| Crystal | Case | Method | Remark | Arrhenius activation energy of the reaction from the adsorbed state (250 °C) [eV] | Log10 of the rate constant of the reaction from the adsorbed state in s⁻¹ (250 °C) | Log10 of the reverse rate constant in s⁻¹ (250 °C) | Log10 of the reaction probability per collision (250 °C) |
|---|---|---|---|---|---|---|---|
| amorphous SiO2 surface bearing 4.1 OH groups per nm² | reaction O-H* + HfCp2Me2 → O-Hf(C5H5)2Me* + CH4 (HfCp2Me2 = bis(cyclopentadienyl)dimethylhafnium) at a full inhibitor layer of bis(dimethylamino)dimethylsilane (bound by SiMe2(NMe2)2 + H* → SiC4H12N* + C2H7N; 2.1 per nm²), surface cell area 1.45 nm², p = 10 Pa | transition-state theory on rev-vdW-DF2//r2SCAN+rVV10 | not checked against measurements; one patch of a glass that a learned potential made; the slab has a lower form; with estimated vibrations | 1.61 | -4.1 | -5.2 | -15.3 |